First-principles data

| Crystal | Space group | System | Theory | V/N [A^3/atom] |
|---|---|---|---|---|
| monoclinic Pt<sub>3</sub>Ge | No. 12 | P = 12 GPa | PBE | 15 |
| GeSiCSn | Cm | - | PBEsol | 18 |
| trigonal Sc<sub>2</sub>InN<sub>3</sub> | No. 164 | +2% equibiaxial strain in (0001) | CHGNet 0.3.0 (machine-learned potential) | 12 |
| orthorhombic KCuHgI<sub>4</sub> | No. 16 | - | MACE-MPA-0 (machine-learned potential) | 47 |